Computed values

Within DFT (PBEsol), Sc5GeSe5 (C2/m) is found to have an elastic Debye temperature of 376.8 K.
Within PBE0, Sn$_{\mathrm{Ge}}$ in ordered Ge$_{0.125}$Si$_{0.875}$ (P$\bar{4}$m2) (substitution level 1/4) (remark: doubtful: the k-mesh, or the interpolation on it, may be too coarse) is found to have a calculated widest gap near the Fermi level of 1.726 eV and a calculated gap between filled and empty levels of 1.726 eV.
Within EV93, the (110) surface of NbPtSi (Pnma) (4.9 Å film) is found to have a density of states within about 0.2 eV of the Fermi level of 0.616 states/eV per atom.
The (001) surface of Au4Sn2Bi3 (C2/m) (8.1 Å film) was studied in MS-B86bl (remark: doubtful: it includes the strain energy of another functional's geometry), where its surface energy equals 0.3 J/m2.
Within TM, Ba$_{\mathrm{Rb}}$ in CuRbO (I4/mmm) (substitution level 1/12) (remark: doubtful) is found to have a net spin moment of the cell of 0.252 μB and a largest spin moment on one atom of 0.005 μB.
Within DFT (PBEsol), the (10$\bar{1}$0) Bi$_2$NdLi$_3$ surface (P$\bar{3}$m1) (thickness t = 4.0 Å) (remark: doubtful) is found to have a spin polarisation near the Fermi level of 67.29 %.
Sn$_3$Ru$_2$Ti$_3$ (P$\bar{6}$2m) was studied in DFT (r2SCAN), where its lattice constant a equals 7.289 Å and its lattice constant c equals 3.084 Å.
the (110) AlFeCrHf surface (F$\bar{4}$3m) (thickness t = 8.6 Å) was studied in DFT (PBEsol), where its mean distance to the nearest neighbour equals 2.541 Å, its distance between the film's outermost nuclei equals 6.499 Å and its shortest distance between two atoms equals 2.482 Å.
Ti substituting for Nb in Ta3NbW4 (Pmmm) (1 in 4) was studied in r2SCAN+rVV10, where its density of states within about 0.4 eV of the Fermi level equals 0.773 states/eV per atom.
Within DFT (r2SCAN), v$_{\mathrm{Cu}}^{0}$ (site 1 of 5) in InZnCu$_{14}$ (P4/mmm) (32-atom supercell, referenced to the pure elements) is found to have a defect formation energy of 1.2 eV.
Within PET-OMat-S (machine-learned potential), BaGe$_3$Te$_2$Se$_2$ (Pm) (remark: doubtful: the cell and its end members may not have kept one structure) is found to have an energy of mixing from BaGe3Se4 and BaGe3Te4 in the Pm structure of -18.69 meV/atom.
In substituting for Nb in NbS (P-3m1) (1 in 18) was studied in r2SCAN+D3(BJ)-ATM+SOC (remark: doubtful: it includes the strain energy of another functional's geometry), where its substitution energy equals 2.7 eV.
Within hybrid DFT (HSE06), a neutral Au interstitial in Au4In7Bi (P-43m) (24-atom cell) is found to have a density of states within about 0.4 eV of the Fermi level of 0.305 states/eV per atom.
Ac4CoCl5 (Immm) was studied in SevenNet-l3i5 (machine-learned potential), where its energy of formation equals -1.8 eV/atom.
Within hybrid DFT (HSE06), a neutral Ba vacancy (site 2 of 2) in Ba3Sn2BiO9 (P-3m1) (30-atom cell, from the pure elements) (remark: doubtful: it includes the strain energy of another functional's geometry) is found to have a defect formation energy of 7.6 eV.
Ba$_{\mathrm{Ag}}^{0}$ (site 2 of 3) in BiSn$_3$Ag$_4$Ba$_2$ (P$\bar{4}$m2) (30-atom supercell, referenced to the pure elements) was studied in hybrid DFT (HSE06) (remark: doubtful: it includes the strain energy of another functional's geometry), where its defect formation energy equals 1.1 eV.
the (010) SnPbSSe surface (Cm) (thickness t = 6.3 Å) was studied in DFT (PBEsol), where its ionization energy equals 4.7 eV.
Pd$_4$CoFe$_5$ (Pmmm) was studied in EAM (force field), where its elastic Debye temperature equals 322.8 K.
A neutral Mg vacancy in CsRbMgSn (Amm2) (32-atom cell, from the pure elements) was studied in TM (remark: doubtful: it includes the strain energy of another functional's geometry), where its defect formation energy equals 1.4 eV.
Rh3Te8 (R-3) was studied in hybrid DFT (HSE06), where its density of states within about 0.4 eV of the Fermi level equals 0.264 states/eV per atom.
the (11$\bar{2}$0) HfBaAs$_2$ surface (R$\bar{3}$m) (thickness t = 10.0 Å) was studied in hybrid DFT (HSE06) (remark: doubtful: it includes the strain energy of another functional's geometry), where its surface energy equals 0.8 J/m2.
Within BEEF-vdW, the (001) InCaSrN surface (Cmcm) (thickness t = 9.9 Å) is found to have a work function of 3.3 eV.
Within EV93, v$_{\mathrm{P}}^{0}$ (site 2 of 2) in beta-KP$_2$SbSe$_6$ (simulation box of 40 atoms) is found to have a net spin moment of the cell of 1 μB and a largest spin moment on one atom of 0.355 μB.
The (001) surface of SrCuSn2 (Cmcm) (9.0 Å film) was studied in DFT (PBEsol), where its surface energy equals 0.8 J/m2.